Simulation summary

Within harmonic transition-state theory on rev-vdW-DF2, the reaction Mo(N(CH3)2)3* → Mo(N(CH3)2)2* + N(CH3)2* on Mo(111) (remark: this method missed its lab check on barriers) is found to have a log₁₀ of the forward rate constant kf (s⁻¹) at 200 °C of 12.1, a log₁₀ of the forward rate constant kf (s⁻¹) at 300 °C of 12.3, a log₁₀ of the forward rate constant kf (s⁻¹) at 400 °C of 12.3 and a log10 of the reverse rate coefficient in s⁻¹ per surface site at 300 °C, for unit coverages of the reacting species of 6.4.
Within ωB97M-V//ωB97X-D3(BJ), the gas-phase protolysis Ni(CH2CHCH2)Cp + CH3OH → Ni(CH3O)Cp + CH3CHCH2 (remark: this method missed its lab check on activation energies) is found to have a transition-state enthalpy relative to the separated reactants at 298 K for the triplet pathway of 59.8 kJ/mol.
Within DFT-HSE06, N in an interstitial position (N_i) in monoclinic hafnium oxide (charge 0, spin 1/2, about C1 symmetry, nucleus: O with 1 N at 1.39 Å and 3 Hf at 2.17 to 2.30 Å, 1.39 Å from the atom with the most spin) is found to have a smallest-magnitude principal value of the ¹⁷O hyperfine tensor of 12.9 MHz, a ¹⁷O A-tensor eigenvalue of intermediate magnitude of 16.9 MHz, a ¹⁷O principal hyperfine coupling constant (largest in magnitude) of -91.1 MHz and a core contribution to the ¹⁷O Fermi contact term of 28.1 MHz.
Within harmonic transition-state theory on RPBE//rev-vdW-DF2, the reaction Si(CH3)3(N(C(CH3)(NCH3))(CH3))* → Me-amd* + Si(CH3)3* on Ru(0001) (Me-amd: N,N'-dimethylacetamidinate) (remark: the reactant is unbound in this method, so this means little) is found to have a log₁₀ of the forward rate constant kf (s⁻¹) at 200 °C of 1.9, a log₁₀ of the forward rate constant kf (s⁻¹) at 300 °C of 3.7 and a log₁₀ of the forward rate constant kf (s⁻¹) at 400 °C of 5.0.
An In atom (bonded to 6 O; to 5 O without the defect; 2.66 Å from the defect) at interstitial H (charge +1; as a hydroxyl; nearest metals Zn at 2.3 Å, In at 2.7 Å, In at 2.7 Å, In at 2.8 Å and Zn at 3.0 Å) in a-InGaZnO4 (cooling rate 3 K/ps) was studied in HSE06 on r2SCAN geometries (remark: such values missed their lab check, which had only other elements; a learned potential made the glass), where its nuclear quadrupole interaction constant C_Q(¹¹⁵In) equals 180 MHz.
Within scalar-relativistic r2SCAN, an isolated neutral Al–Ga atom pair (lowest state identified, spin-unrestricted SCF) is found to have a 2M_S at R = 0.5 Å of 0.00, a 2M_S at R = 0.6 Å of 2, a 2M_S at R = 0.7 Å of 0.00, a 2M_S at R = 0.8 Å of 2, a 2M_S at R = 0.9 Å of 2 and a 2M_S at R = 1 Å of 2.
The reaction SiH3Cl(g) → SiH3* + Cl* (dissociative adsorption) at two neighbouring top atoms (bare C and bare C) on otherwise H-covered 4H-SiC(000-1) (slab model with a 0.98 nm² lateral cell) was studied in r2SCAN+rVV10, where its zero-point energy correction to the adsorption energy before reaction equals 0.02 eV and its zero-point vibrational contribution to the energy of reaction, with the separated reactants as the zero of energy and the product as the final state equals 0.07 eV.
the reaction Co(tmeda)Cl2* → CoCl2* + tmeda* on Co(0001) (tmeda: tetramethylethylenediamine) was studied in RPBE//rev-vdW-DF2 (remark: a bond is so stretched that an adsorbate may be little more than its pieces; a lower path, on which other bonds change too, may exist; the barrier may be far too high, as the path may not begin at the reactant's lowest pose; it probably has a faster way to split; only an estimate, as no saddle converged), where its ETS − EIS, with the adsorbed reactant as initial state equals 2.16 eV.